First-principles data

* trigonal strontium yttrium titanium oxide (Sr3YTi2O9) (space group P-3m1): r2SCAN meta-GGA ω_p 1.33 eV, root-mean-square Fermi velocity 1.74 ×10⁵ m/s, ρλ 52.3 ×10⁻¹⁶ Ω m², lowest Drude plasma frequency 1.02 eV, plasma frequency along the direction where it is highest 1.46 eV, resistivity–mean free path product along the best axis 44.3 ×10⁻¹⁶ Ω m²